Calculated properties

With r2SCAN, we obtain for a free-standing 3.1 nm thick (111) film of Cu (Fm-3m) (15 atomic layers, with 9 O atoms/nm² adsorbed in an ordered layer on the top face) (remark: magnetic here, unlike the bulk, perhaps spuriously) a perpendicular offset Δz of O above the highest-lying atom of the film of 1.01 angstrom and a minimum distance between adsorbed O and its nearest Cu neighbor of 1.85 angstrom.
Calculations on gaseous Co(NH2)(chd) (name: amido(1,3-cyclohexadiene)cobalt) with G0W0@ωB97X-D3(BJ)//ωB97X-D3(BJ) (remark: not checked against measurements; a ground state's spin is unsure) yield a binding energy of occupied level 31 counted down from the HOMO, degenerate levels counted once of 19.7 eV, a binding energy of occupied level 32 counted down from the HOMO, degenerate levels counted once of 20.4 eV, a binding energy of occupied level 33 counted down from the HOMO, degenerate levels counted once of 23.8 eV, a binding energy of occupied level 34 counted down from the HOMO, degenerate levels counted once of 24.3 eV and a binding energy of occupied level 35 counted down from the HOMO, degenerate levels counted once of 26.5 eV.
With r²SCAN on r²SCAN+rVV10 geometries, we obtain for bulk layered hexagonal (P63/mmc) ZnO (remark: not checked against measurements) an E − E_bulk(wurtzite, P63mc) of 118.4 meV per cation.
With CCSD(T)//ωB97X-D3(BJ), we obtain for the gas-phase dissociative ionization e⁻ + GaCl2(SMe) → GaCl2 + SMe⁺ (rearranged) + 2 e⁻ (remark: not checked against measurements) a thermochemical threshold at 0 K of 11.22 eV.
Calculations on Zn impurity in niobium disilicide (P6_222) (rich limits set by the pure elements or spontaneous vacancies, ignoring other compounds) with RPBE on r²SCAN geometries (remark: not checked against measurements) yield a Nb-rich equilibrium activation enthalpy of interstitial diffusion, with its most stable site as the zero of energy of 3.98 eV and a Si-rich equilibrium activation enthalpy of interstitial diffusion, with its most stable site as the zero of energy of 3.19 eV.
Calculations on the gas-phase dissociative electron attachment e⁻ + GaH2(hmds) → GaH(hmds)⁻ + H (hmds: bis(trimethylsilyl)amido) with PBE0-D3(BJ)//ωB97X-D3(BJ) (remark: not checked against measurements) yield a thermochemical threshold at 0 K of 1.63 eV.
With rev-vdW-DF2//r²SCAN+rVV10, we obtain for the reaction Si(OiPr)2* + iPrOH(g) → Si(OiPr)3* + H* (on O) at a top Si atom (originally bonded to 4 O) on amorphous SiO2 with 1.4 free OH per nm² (1.45 nm² cell) (remark: not checked against measurements; a state may be metastable; another Si also takes a fifth neighbour, which the equation doesn't show; one patch of a glass that a learned potential made; the site is in a strained three-membered ring; the surface is metastable, as it has a lower form) a reaction energy of the ligand's uptake of -0.65 eV.
Calculations on an O atom (bonded to 2 In and 2 Ga; 3.58 Å from the defect) at an O vacancy (charge 0; the missing O was bonded to 3 In and 1 Ga; nearest metals Ga at 1.5 Å, In at 2.0 Å, In at 2.4 Å, In at 2.5 Å and Ga at 3.5 Å) in In-Ga-O in the amorphous phase (In:Ga at. ratio 1:1) with HSE06 on r²SCAN geometries (remark: such values missed their lab check; a learned potential made the glass) yield a C_Q(¹⁷O) of -1.86 MHz.
With PBE0-D3(BJ)/SMD//B3LYP-D4, we obtain for the Si-N bond-breaking reaction in wet etching of silicon nitride (modeled as a Si(NH2)(OH)2-N(SiH3)2 cluster) by aqueous HF2⁻ with NH4⁺ (3 further explicit waters, etchant at 1 mol/L, its parts already together, associative path) (remark: this method missed its lab check) a Gibbs energy ΔG at 25 °C of the third intermediate (an adduct) referenced to infinitely separated reactants of -1.3 kJ mol⁻¹, a relative Gibbs energy of TS4 (Si-N bond breaking, 25 °C, separated reactants set to zero) of 8.0 kJ mol⁻¹ and a ΔG of the product complex vs. separated reactants (25 °C) of -44.1 kJ mol⁻¹.
With DD-PBE0, we obtain for an interstitial O2 molecule in amorphous In-Ga-Zn oxide (In:Ga:Zn = 2:1:3) (at a site beside a void where it rests at charge 0 as a triplet O2 molecule, with O bonded to no metal, and O bonded to Zn at 2.39 Å, Fermi level at the conduction band minimum, against O2 gas) (remark: a learned potential made the glass; not checked against measurements, and a related check on crystals missed; without dispersion; one site in one model) an energy required to form the defect in charge state -2 of -0.60 eV.
Calculations on interstitial N in 3C-SiC (F-43m) (3C polytype, charge 0, C2v symmetry, local vibrational mode: the 2nd highest of 4, mostly of atoms other than the defect's N) with r2SCAN yield a harmonic wavenumber of 1050 1/cm and a wavenumber ν̃ in the harmonic approximation (C-13 rather than C-12 at a site 1.39 Å away from the defect's N) of 1018 1/cm.
Calculations on the Si_Y–N_O center in cubic yttrium sesquioxide (in its lowest form at each charge) with r2SCAN (remark: not checked against measurements) yield a relaxation volume of the defect with charge 0 of -12.8 Å³, a (dE_f/dε_∥)_min over orientations, (001) biaxial strain, tension positive, q = 0 of 80 meV/%, a largest (most positive or least negative) strain derivative of the formation energy among defect orientations, (001) biaxial tension, q = 0 of 139 meV/%, a strain sensitivity of the defect formation energy under [110] uniaxial tensile stress, signed minimum over orientations (q = 0) of 10 meV/% and a highest slope of formation energy vs. tensile strain among defect orientations, uniaxial stress along [110], charge 0 of 63 meV/%.
Calculations on the homogeneous gas-phase protolytic reaction between Ti(NH2)3I and NH3 producing Ti(NH2)4 and HI with ωB97X-D3(BJ) yield a ΔSr(T = 298 K, P = 1 bar) of 4.7 J/(mol K) and a ZPE contribution to the enthalpy of reaction of -15.0 kJ mol⁻¹.
With rev-vdW-DF2, we obtain for an ordered monolayer of the carboxylic acid C5H10O2 (R-COOH → RCOO* + H*, R = butyl, H* on a surface anion) on adsorbate-free β-phase Ga2O3(010) (2.91 molecules per nm², 2 per cell) (remark: not checked against measurements; the uncoated surface has a lower, rebuilt form) a ΔE_rxn per molecule (vs uncoated surface + gas, negative if favourable) of -2.85 eV and a reaction energy per unit area relative to the uncoated surface and gas-phase molecules (negative = favorable) of -8.3 eV/nm².
Calculations on Mo_Bi in rhombohedral dibismuth triselenide with r²SCAN+rVV10 with HSE06 band edges (remark: spin-orbit coupling matters here, and is left out; less sure for a partly filled d or f shell; a charge may not be stable; this method missed its lab check) yield a (3+/2+) charge transition level above the VBM of 0.08 eV, a (3+/2+) charge transition level below the CBM of 0.72 eV, a (2+/+) charge transition level above the VBM of 0.10 eV, a (2+/+) charge transition level below the CBM of 0.71 eV, a (+/0) charge transition level above the VBM of 0.22 eV and a (+/0) charge transition level below the CBM of 0.59 eV.
Calculations on an O atom (neighbours Ga at 1.84 Å (which has 4 O), Zn at 1.92 Å (4 O), Zn at 2.01 Å (4 O)) in Ga-Zn-O in the amorphous phase (Ga:Zn at. ratio 1:1) (defect-free, quenched sample 6, 1 eV broadening, energy scale calibrated to ZnO's measured peak) with LAK with a full core hole on r²SCAN geometries (remark: such values missed their lab check; a learned potential made the glass) yield an oxygen K-edge photoabsorption onset (defined by σ reaching 0.25 Mb) of 531.99 eV, a centroid energy of the O K-edge absorption spectrum between 528 and 548 eV of 538.50 eV, an E_peak (O K-edge XAS, peak 1 of 2) of 533.7 eV and an energy position of oxygen K-edge XANES peak 2 of 2 of 537.3 eV.
With RPBE//rev-vdW-DF2, we obtain for the reaction Rh(acac)(CO)2* → Rh(acac)(CO)* + CO* on Rh(111) precovered with 7.6 CO per nm² (1.57 nm² cell, acac: acetylacetonate) a transition-state energy referenced to the vapour-phase reactant of 0.70 eV and a transition-state energy relative to that on the clean surface, both referenced to the gas phase of 1.14 eV.
Calculations on CN adsorbate on Al/Cu-terminated η2-CuAl(001) slab (axes b < c < a) with rev-vdW-DF2 yield a shortest C–Al bond length between adsorbate and surface of 2.06 angstrom, a shortest N–Al bond length between adsorbate and surface of 2.01 angstrom and an intramolecular C–N bond length of the adsorbed species of 1.18 angstrom.
Calculations on an O atom (of a hydroxyl; neighbours Ga at 1.86 Å (which has 4 O), Ga at 1.88 Å (5 O); H at 0.994 Å; 0.99 Å from the defect) at interstitial H (charge +1; as a hydroxyl; nearest metals Ga at 2.5 Å, Ga at 2.6 Å, Ga at 2.8 Å, Ga at 2.9 Å and In at 3.1 Å) in In-Ga-O in the amorphous phase (In:Ga at. ratio 1:2) (1 eV broadening, energy scale calibrated to ZnO's measured peak) with r²SCAN with half a core hole (remark: not checked against measurements; a learned potential made the glass; includes a lasting rearrangement of the glass) yield an O K-edge absorption intensity at the top of peak 1 of 3 (as a cross section) of 1.07 Mb, a X-ray absorption cross-section σ at the 2nd of 3 O K-edge peaks of 0.96 Mb and an oxygen K-edge X-ray absorption cross section at peak 3 of 3 of 1.08 Mb.
Calculations on an O atom (neighbours Zn at 1.97 Å (which has 4 O), Zn at 2.00 Å (5 O), Ga at 2.06 Å (5 O), In at 2.25 Å (5 O)) in amorphous In-Ga-Zn-O (In:Ga:Zn = 1:4:1) (defect-free, quenched sample 6, rearranged to a lower form, 1 eV broadening, energy scale calibrated to ZnO's measured peak) with r²SCAN with a full core hole (remark: such values missed their lab check; a learned potential made the glass) yield an oxygen K-edge photoabsorption onset (defined by σ reaching 0.25 Mb) of 532.29 eV, a centroid energy of the O K-edge absorption spectrum between 528 and 548 eV of 538.43 eV, an E_peak (O K-edge XAS, peak 1 of 2) of 534.0 eV and an energy position of oxygen K-edge XANES peak 2 of 2 of 537.7 eV.
Calculations on the etch step (*N)2(*NH)SiH + HF(g) + H2O(g) → (*N)(*NH)SiHF + *NH + H2O(g) (HF breaking the Si-N back bond (to *N), with H2O as the proton's relay) on β-Si3N4(0001) with 6.0 Si-H and 6.0 NH per nm² (1.50 nm² cell) with r²SCAN+rVV10 yield a slab HOMO energy vs. vacuum before the reaction step of -5.15 eV, a vacuum-aligned LUMO level of the starting slab of -0.63 eV, a slab HOMO energy vs. vacuum after reaction, with any gas-phase product removed of -5.21 eV and a lowest unoccupied orbital energy ε_LUMO of the slab relative to E_vac (post-step, any volatile product removed) of -0.69 eV.
Calculations on gaseous MoO2Cl2(thf)⁻ (doublet, in loosely held pieces, anion of: dichlorodioxo(tetrahydrofuran)molybdenum) with ωB97X-D3(BJ) yield a Hirshfeld charge of the molybdenum atom of 0.67 e, a Hirshfeld charge per Cl atom of -0.33 e, an integrated spin density on the Mo atom (Hirshfeld partitioning) of 0.79 and a Hirshfeld spin population on each Cl atom of 0.07.
With HSE06, we obtain for the N_O–Ga_In center in bixbyite diindium trioxide (Ia-3) (in its lowest form at each charge) (remark: the supercell may bias an open shell's anisotropy; its two charges lie on unlike sites or axes; not checked against measurements) a (+1/0) charge transition level above the VBM at -1.5% hydrostatic volume change of 1.923 eV, a (+1/0) charge transition level above the VBM at +1.5% hydrostatic volume change of 1.973 eV, an Ev-referenced +1/0 charge-state transition energy at -2% biaxial strain in the (001) plane, most favourable orientation of 2.028 eV, an Ev-referenced +1/0 charge-state transition energy at +2% biaxial strain in the (001) plane, most favourable orientation of 2.030 eV, a CTL (+1/0) from the valence band edge at -1% strain, [110] uniaxial loading, most favourable orientation of 2.005 eV and a CTL (+1/0) from the valence band edge at +1% strain, [110] uniaxial loading, most favourable orientation of 2.007 eV.
With HSE06, we obtain for the Si_Zr–Nb_Zr center in monoclinic zirconium(IV) oxide (in its lowest form at each charge) (remark: the supercell may bias an open shell's anisotropy; not checked against measurements) a dE_f/dε for biaxial strain in the (001) plane, tension positive, q = 0 of 147 meV/% and a strain derivative of the defect formation energy under uniaxial tension along [100], charge state 0 of -31 meV/%.
With HSE06 at r²SCAN's lattice, we obtain for H_i in rhombohedral perovskite lanthanum aluminium oxide (charge -1, Ci symmetry, local vibrational mode: the 2nd highest of 3) a harmonic mode frequency ω (80-site supercell, Brillouin zone sampled at one point) of 1127 1/cm.
Calculations on a Zn atom (bonded to 4 O and 1 H; to 5 O without the defect; 2.23 Å from the defect) at interstitial H (charge -1; as H on metal; nearest metals Ga at 1.6 Å, Zn at 2.2 Å, Zn at 2.8 Å, Ga at 2.9 Å and Ga at 3.0 Å) in Ga-Zn-O in the amorphous phase (Ga:Zn at. ratio 5:1) with r2SCAN (remark: not checked against measurements; a learned potential made the glass; usually not the lowest form at this charge; without the cell's charged background, about 0.2 eV higher per unit of positive charge; with the core hole its sign may differ) yield a Zn 1s binding energy shift in the initial-state approximation, relative to the Zn mean in the pristine film of 0.25 eV and a defect-induced initial-state shift in the Zn 1s binding energy of the same atom of 0.38 eV.
With PBEsol, we obtain for fluorine diffusion along the [-111]-tilt Σ13 (431) symmetric grain boundary in bcc Mo (remark: the same calculation in r2SCAN missed its lab check) a F_i migration barrier, [-111] direction of 0.65 eV and a F_i migration barrier, [2-57] direction of 1.81 eV.
With optB86b-vdW on r²SCAN geometries, we obtain for Pd_W in tungsten mononitride (Pm-3m) (rich limits set by the pure elements or spontaneous vacancies, ignoring other compounds) (remark: not checked against measurements) a Pd impurity formation energy in the W-rich limit, referenced to bulk Pd of 3.30 eV and a Pd impurity formation energy in the N-rich limit, referenced to bulk Pd of 2.22 eV.
With r2SCAN, we obtain for F_i in Ta4N3 (I4/mmm) (most stable site, F next to 5 Ta and 3 N) a ħω_min of the three F normal modes (frozen host) of 24 meV, a F LVM energy (middle of 3 modes, fixed host) of 31 meV and a highest of the three localised-mode energies of fluorine (frozen host) of 68 meV.
With r2SCAN, we obtain for the Ga_Al–B_Al center in wurtzite aluminium nitride (P6_3mc) (charge +1, C1 symmetry, local vibrational mode: the 2nd highest of 2) a KE(defect B)/KE(mode) of 0.58, a KE(N)/KE(mode) for N at 1.53 Å from defect B (higher ratio of 2 such atoms) of 0.12, a mode kinetic energy fraction on N at 1.53 Å from the defect B atom (lower value of 2 such neighbors) of 0.10, a fraction of the mode's kinetic energy on one N atom 1.52 Å from the defect B atom of 0.03 and an angle between the c axis and the displacement of the defect B atom of 32 °.
Calculations on the reaction AlI3* → AlI2* + I* on Al-terminated Al3Ti(110) precovered with 3.6 N(CH3)2 per nm² (1.4 nm² cell) with harmonic transition-state theory on r²SCAN+rVV10//rev-vdW-DF2 (remark: the same calculation in rev-vdW-DF2 missed its lab check on clean surfaces' barriers; the barrier may be too high, as the path starts above the reactants' lowest state; the saddle has no imaginary mode on a rigid slab; the layer rearranges into a higher form than its reference, and a lower one may exist; may be too fast, as any rise to the separated fragments isn't counted) yield a log10 of the reactive uptake coefficient at 300 °C, excluding site blocking by the layer of -2.1.
Calculations on the SiF4 adsorbate on the silicon-terminated (110) face of Mo3Si already covered by 14.8 additional silicon atoms per square nanometer (1.35 nm² cell) with rev-vdW-DF2 (remark: this method missed its lab check on clean surfaces; the layer has a lower arrangement that the search missed) yield an adsorption energy ΔE_ads (exothermic negative) of -0.25 eV and a change in E_ads with respect to the pristine surface (positive = less strongly bound) of -0.04 eV.